DFT results

crystal & space group & case & functional & remark & result & observed \\
\hline
Ru5Rh & C2/m & - & BEEF-vdW & - & near-Fermi-level density of states (DOS, window half-width ≈ 0.4 eV) 0.921 states/eV per atom & - \\
Sn$_{2}$Al$_{2}$GaRhSc$_{3}$ & Amm2, no. 38 & (010) surface, 12.0 Å film & r2SCAN meta-GGA & - & surface formation energy 1.1 J m-2 & - \\
Sc4Ti2Zn7 & R3m & - & PBEsol+DMFT & - & maximum long-time d-shell magnetic moment in the paramagnetic phase 1.222 μB; largest instantaneous d-electron local moment 2.033 μB & - \\
InPu & P4/mmm, no. 123 & (110) surface, 6.6 Å film & DFT-LDA & - & surface formation energy 1.2 J m-2 & - \\
GaZn$_{2}$AgSe$_{4}$ & Pm, no. 6 & Br substituting for Se (next to 1 Ga and 3 Zn), 1 in 16 & DFT (PBEsol) & - & ΔE$_{sub}$ 0.7 eV & - \\
Ti6CoNi2Pd3 & Cmmm & - & r2SCAN meta-GGA & - & Θ$_{D}$ (elastic) 340.5 K & - \\
GaBiO4 & Cmmm & (100) surface, 9.9 Å film & HSE06 hybrid DFT & - & ionization potential 7.7 eV & - \\
βII-MnLi$_{2}$SiO$_{4}$ & - & neutral vacancy on the O sublattice (site 3 of 3), 32-atom cell & r2SCAN+rVV10 & - & total magnetic moment per cell 20 μB; highest spin moment of any atom 4.234 μB & - \\
InAg$_{2}$Au & P$\bar{3}$m1, no. 164 & (10$\bar{1}$0) surface, 13.1 Å film & PET-OMat-S (machine-learned potential) & - & surface formation energy 0.4 J m-2 & - \\
In3Ga3Al2Sb8 & Cm & neutral Ga vacancy (site 1 of 3), 48-atom cell & r2SCAN meta-GGA & - & theoretical E$_{LUMO}$ − E$_{HOMO}$ 0.000 eV & - \\
orthorhombic CaH$_{2}$ & - & - & HSE06 hybrid DFT & - & E$_{form}$ -0.6 eV per atom & formation enthalpy = -186.2 kJ/mol, or -0.6433 eV/atom (298 K) \\
cubic Yb$_{4}$As$_{3}$ & - & - & r2SCAN meta-GGA & - & lattice parameter along the a axis 8.768 Å & a = 8.789 Å \\
CoNb$_{2}$ & - & (101) slab, about 10 Å thick, with Ni for the outermost Co & DFT (PBEsol) & - & near-Fermi-level density of states (DOS, window half-width ≈ 0.2 eV) 1.204 states/eV per atom & - \\
Zr$_{3}$HfP$_{3}$O & Immm, no. 71 & - & MACE-MPA-0 (machine-learned potential) & doubtful: the cell and its end members may not have kept one structure & mixing enthalpy with respect to Cmmm Zr$_{4}$P$_{3}$O and Cmmm Hf$_{4}$P$_{3}$O -10.43 meV atom⁻¹ & - \\
In$_{5}$Ag$_{9}$ & P3m1, no. 156 & - & HSE06 hybrid DFT & doubtful & near-Fermi-level density of states (DOS, window half-width ≈ 0.4 eV) 0.313 states/eV per atom & - \\
InLiSi$_{2}$O$_{6}$ & C2/c, no. 15 & Sb substituting for Si, 1 in 8 & DD-RSH-CAM & doubtful & theoretical largest energy gap near the Fermi level 3.796 eV & - \\
ScMnGe & P-62m & (10-10) surface, 11.3 Å film & SevenNet-l3i5 (machine-learned potential) & - & surface formation energy 1.5 J m-2 & - \\
Ga$_{2}$In$_{2}$Sc$_{3}$N$_{7}$ & R3m, no. 160 & - & DFT (PBEsol) & - & G$_{VRH}$ 103.1 GPa; polycrystalline Young's modulus (Hill) 264.8 GPa; single-crystal elastic constant C11 384.0 GPa; single-crystal elastic constant C12 138.0 GPa & - \\
Sn$_{6}$Nb$_{6}$Ca & P6/mmm, no. 191 & Cd substituting for Sn (site 1 of 3), 1 in 12 & PBEsol+DMFT & - & maximum long-time d-shell magnetic moment in the paramagnetic phase 0.149 μB; largest instantaneous d-electron local moment 1.760 μB & - \\
In$_{3}$BiS$_{6}$ & P2$_{1}$/m, no. 11 & (010) surface, 3.9 Å film & DFT (PBEsol) & - & surface formation energy 0.3 J m-2 & - \\
kotulskite (PdTe) & - & (10$\bar{1}$0) surface, 10.8 Å film & r2SCAN meta-GGA & - & mean nearest-neighbour (NN) spacing 2.757 Å; slab thickness d between the centres of the outermost atoms 9.416 Å; shortest interatomic distance d$_{min}$ 2.739 Å & - \\
HfPt2NiSi4 & Pm & Ge substituting for Si (next to 2 Ni), 1 in 16 & optB88-vdW & doubtful: it includes the strain energy of another functional's geometry & ΔE$_{sub}$ 0.2 eV & - \\
PdPt$_{2}$Ni$_{2}$Co & I$\bar{4}$m2, no. 119 & - & r2SCAN meta-GGA & - & V/N 13 A^3/atom & - \\
ordered AlP$_{0.4}$As$_{0.4}$Sb$_{0.2}$ & R3m, no. 160 & (11$\bar{2}$0) surface, 6.0 Å film & HSE12 & - & theoretical smallest valence-to-conduction band gap at the same k-point 0.864 eV & - \\